Simulation summary

| Compound | Symmetry | Method | Heat of formation [eV/atom] |
|---|---|---|---|
| orthorhombic Mn$_{2}$Pd$_{3}$Au$_{3}$ | Pmmm | GGA-PBEsol | -0.2 |
| orthorhombic LiUFe$_{4}$P$_{4}$ | Cmmm | GGA-PBEsol | -0.8 |
| La2Au2AlInGa4 | Pmm2 | r²SCAN | -0.7 |
| triclinic C$_{4}$H$_{10}$Br$_{2}$CuN$_{10}$ | P$\bar{1}$ | HSE06+D3(BJ) | -0.1 |